crystal & system & functional & remark & net per-cycle Si growth at 300 °C [atoms/nm²] & net per-cycle Ti growth at 300 °C [atoms/nm²] \\
\hline
thermal ALD of TiSi$_{2}$ on Si/Ti-terminated C54-TiSi$_{2}$(131) (axes a < b < c) from TiBr$_{4}$, then SiH$_{3}$N(CH$_{3}$)$_{2}$ & doses: 10 Pa for 2 s then 100 Pa for 10 s, with 5 s purges & a mean-field microkinetic model on rev-vdW-DF2 (worse than guessing on published processes) & this model missed its lab check; saturation is unsure, as dense layers rebuild the surface; no growth of TiSi2, with solid C favoured; that may be false, as this functional puts deposition too far uphill; not yet steady & 0.013 & 0.0064 \\